Computed values

Crystal; Space group; Case; Method; Remark; ω_max(Γ) [cm^-1]
niobium monotelluride; P63/mmc, hexagonal; -; HISS; without LO-TO splitting; 208
ZrAl2O5; Cmcm, orthorhombic; (001) plane strained biaxially by -1%; DFT-PBEsol; without LO-TO splitting; 846
OsThH6; R-3m, rhombohedral; -; PBEsol+SOC; without LO-TO splitting; 2045
AuCa2O2Br; R-3m, rhombohedral; -4.5% biaxial strain in (0001), no Poisson relaxation; DFT-r2SCAN; without LO-TO splitting; 631
Cd8SeTe7; P-4m2, tetragonal; -; DFT-PBEsol; without LO-TO splitting; 169
In5PSb4; R3m, rhombohedral; (0001) plane strained biaxially by +3%; DFT-PBEsol; without LO-TO splitting; 283
MgZrSc2; Pmm2, orthorhombic; -; DFT-PBEsol; without LO-TO splitting; 242
HfMgNa2Te4; P2/m, monoclinic; -; PET-OMAD-S (machine-learned potential); without LO-TO splitting; 220